Computed values

orthorhombic As1 Nb1 P1 Ta1 (space group Imm2), -3.6% biaxial strain in the (010) plane
functional: PBEsol
average DOS within approximately ±0.2 eV of the Fermi level: 0.139 states/eV per atom
energy relative to the unstrained structure: 39.98 meV per atom
direction-averaged in-plane stress σip (positive for tension): -11.02 GPa

TlPbBr3 (space group Pm-3m)
functional: PBE
electron effective mass: 0.22 m0

orthorhombic Hf1 N2 Nb1 (space group Pmmn)
functional: PET-OMat-S (machine-learned potential)
polycrystalline shear modulus in the Voigt-Reuss-Hill approximation: 156.6 GPa
Young's modulus (Voigt–Reuss–Hill average): 397.4 GPa
ν_VRH: 0.269
polycrystalline P-wave velocity: 6.702 km/s
transverse sound velocity vt of the polycrystalline aggregate: 3.770 km/s
elastic Debye temperature θD: 556.9 K

Cd3HgTe4 (space group R3m)
functional: rev-vdW-DF2
mean atomic volume: 36 Å^3/atom